DFT results

| compound | space group | system | method | remark | volume per atom [Å^3/atom] |
|---|---|---|---|---|---|
| RuFeP4 | P2/m | -1% biaxial strain in the (001) plane | MACE-MPA-0 (machine-learned potential) | - | 13.5 |
| Zr4Ga3Al | Pmm2 | - | PET-OMat-S (machine-learned potential) | - | 19.6 |
| ZrTiTa12W2 | Fm-3 | - | EAM (force field) | - | 18.6 |
| Ta4SnC2Te | P-6m2 | - | PBEsol | - | 15.6 |
| Sn3Cl2Br4 | P-3m1 | - | rev-vdW-DF2 | - | 32.7 |
| Na6GeSO8 | I41/amd | - | PBEsol | - | 14.8 |
| Fe8Rh3Pt2Ni3 | Amm2 | - | r2SCAN | doubtful: it relaxed to a cell whose proportions differ from the given one's by over 8% | 12.8 |
| Ga5AlP4Sb2 | P3m1 | - | PBEsol | - | 22.8 |